First-principles data

## Langmuir–Hinshelwood step CoCl2* + Si* → CoCl* + SiCl* on Si-precovered (16.1 Si per nm²), Si-terminated CoSi2(111), 1.12 nm² cell
rev-vdW-DF2 results
remark: the barrier may be too low, as DFT didn't follow the whole path; DFT didn't follow the whole path
Co-Cl distance in the transition state (breaking bond): 3.19 Å
Cl-Si distance in the transition state (forming bond): 2.16 Å
magnitude of the transition state's imaginary frequency (rigid slab): 39 cm-1
net Bader charge on the adsorbate in the transition state: -0.92 e
zero-point correction to the forward barrier: -0.01 eV